Simulation summary

PET-OMat-S (machine-learned potential) predicts that a sheet of Ti2WSe3Te3 (remark: doubtful: the cell and its end members may not have kept one structure) has a mixing enthalpy ΔH_mix with respect to TiSeTe and WSeTe in the same 2D structure of 47.27 meV/atom.